Computed values

compound; system; theory; substitution energy [eV]
SnO₂; In-for-Sn substitution in a sheet, 1 in every 12 substituted; r²SCAN; 2.37